DFT results

According to PBE, monoclinic Ga4AlP4Sb [Cm] has a directionally averaged hole effective mass (harmonic mean) of 0.279 m0 and an energy of mixing ΔE_mix (reference states: Ga5P4Sb and Al5P4Sb, both in space group Imm2) of -6.522 meV per atom.

At the rVV10 level, orthorhombic Sn2SiGeO8 [Immm] shows a directionally averaged hole effective mass (harmonic mean) of 1.462 m0, an arithmetic mean of the Voigt and Reuss shear moduli of 102.9 GPa, a Young's modulus (Voigt–Reuss–Hill average) of 264.0 GPa, a highest phonon frequency at q = 0 for the cell used in the calculation of 770.4 cm⁻¹ and an energy of mixing ΔE_mix (reference states: SnSiO4 and SnGeO4, both in space group Cmmm) of 3.413 meV per atom.

According to rev-vdW-DF2, a sheet of monoclinic SnSSe [C2/m] (2L) (remark: doubtful) has a directionally averaged hole effective mass (harmonic mean) of 0.400 m0.

According to PBEsol, orthorhombic ordered AlP0.25As0.75 [Amm2] has a directionally averaged hole effective mass (harmonic mean) of 0.256 m0, an arithmetic mean of the Voigt and Reuss shear moduli of 40.97 GPa, a Young's modulus (Voigt–Reuss–Hill average) of 104.2 GPa, a highest phonon frequency at q = 0 for the cell used in the calculation of 400.0 cm⁻¹, a Poisson's ratio νH in the Hill approximation of 0.271 and an empirically predicted hardness HV of 6.187 GPa.

At the PBEsol level, GaAl4P5 [I-4] shows a directionally averaged hole effective mass (harmonic mean) of 0.319 m0, an arithmetic mean of the Voigt and Reuss shear moduli of 47.04 GPa, a Young's modulus (Voigt–Reuss–Hill average) of 119.5 GPa, an elastic stiffness constant C11 of 139.6 GPa and an elastic stiffness constant C12 of 54.86 GPa.

According to PBEsol, monoclinic ordered Ge0.5Si0.5O2 [C2] (remark: doubtful) has a directionally averaged hole effective mass (harmonic mean) of 5.013 m0.

At the LDA level, monoclinic Y2ScLuO6 [Cm] (remark: doubtful) shows a directionally averaged hole effective mass (harmonic mean) of 1.330 m0.

At the r2SCAN level, rhombohedral AlInO3 [R32] (remark: doubtful) shows a directionally averaged hole effective mass (harmonic mean) of 1.801 m0.

At the PBE+D3(BJ) level, a sheet of hexagonal MoSeTe [P63mc] (2L) (remark: doubtful) shows a directionally averaged hole effective mass (harmonic mean) of 1.403 m0.

At the PBE+D3(BJ) level, monoclinic MoW2S3Se3 [Cm] shows a directionally averaged hole effective mass (harmonic mean) of 0.766 m0.

According to PBEsol, monoclinic GeHf2N4 [Pm] (remark: doubtful) has a directionally averaged hole effective mass (harmonic mean) of 2.220 m0.

At the PBE+D3(BJ) level, rhombohedral BiSbI6 [R3] shows a directionally averaged hole effective mass (harmonic mean) of 1.361 m0, an arithmetic mean of the Voigt and Reuss shear moduli of 6.98 GPa, a Young's modulus (Voigt–Reuss–Hill average) of 17.50 GPa, an elastic stiffness constant C11 of 25.25 GPa and an elastic stiffness constant C12 of 7.78 GPa.

At the LDA level, Sn3Ge6SeS5Te3 [P31m] (remark: doubtful) shows a directionally averaged hole effective mass (harmonic mean) of 0.364 m0.

At the r2SCAN level, monoclinic InAl7P3As2Sb3 [Pm] shows a directionally averaged hole effective mass (harmonic mean) of 0.251 m0 and an energy of mixing ΔE_mix (reference states: In8P3As2Sb3 and Al8P3As2Sb3, both in space group Pm) of 13.38 meV per atom.

According to PBE, tetragonal Zr2CaSrO6 [I-42m] has a directionally averaged hole effective mass (harmonic mean) of 1.066 m0.

According to r2SCAN+rVV10, a sheet of MoO3-II [P21/m] (2L) has a directionally averaged hole effective mass (harmonic mean) of 1.156 m0.

At the PBEsol level, cubic ZnMgK2F6 [Fm-3m] (remark: doubtful) shows a directionally averaged hole effective mass (harmonic mean) of 4.772 m0.

At the PBEsol level, rhombohedral NbTaNaKO6 [R3m] (remark: doubtful) shows a directionally averaged hole effective mass (harmonic mean) of 1.572 m0.

At the optB88-vdW level, monoclinic Y2In3Sc3N8 [Pm] (remark: doubtful) shows a directionally averaged hole effective mass (harmonic mean) of 0.542 m0.

According to WC, tetragonal TiHfSiGeO8 [I-4m2] has a directionally averaged hole effective mass (harmonic mean) of 2.136 m0 and an energy of mixing ΔE_mix (reference states: HfTiSi2O8 and HfTiGe2O8, both in space group I-4m2) of -2.542 meV per atom.

According to PBE, monoclinic Ga2AlLi3O6 [C2/m] has a directionally averaged hole effective mass (harmonic mean) of 1.556 m0.

According to PBE+D3(BJ), a sheet of Hg2GeO4 [Fddd] (1 layer) has a directionally averaged hole effective mass (harmonic mean) of 6.551 m0.

According to PBE, a sheet of hexagonal WSeTe [P63mc] (number of layers: 1) has a directionally averaged hole effective mass (harmonic mean) of 0.520 m0.

At the LDA level, triclinic Ga3AlTeSeS2 [P1] shows a directionally averaged hole effective mass (harmonic mean) of 0.607 m0 and an energy of mixing ΔE_mix (reference states: Al4TeSeS2 and Ga4TeSeS2, both in space group Pm) of -13.06 meV per atom.